Compound & Symmetry & System & Functional & Remark & Result \\
\hline
chalcopyrite AgGaTe2 & - & -1.5% equibiaxial strain in (110) & hybrid DFT (HSE06) & without LO-TO splitting & highest phonon wavenumber at q = 0 (without LO–TO splitting) 210 cm-1 \\
cadmium manganese sulfide (CdMnS2) & Pmm2 & - & PBE0 & not the ground state & cell volume per atom 24 A^3/atom \\
intermetallic LaPdCuZn & R3m & - & DFT (LDA) & doubtful: it includes the strain energy of another functional's geometry & heat of formation -0.4 eV atom⁻¹ \\
intermetallic Hf2CuPd & Fm-3m & - & DFT (LDA) & - & lowest optical phonon frequency at Γ (imaginary shown as negative) 98.28 cm-1 \\